First-principles data

DFT-LDA run on Ga2AlP3 (I-4m2) finished: average volume per atom = 19.8 A^3/atom
DFT-LDA run on WMoSi4 (Cmmm), -3% biaxial strain in the (100) plane finished: maximum distance from W to its first-shell neighbors = 2.593 Å, (100) out-of-plane strain = 1.075 %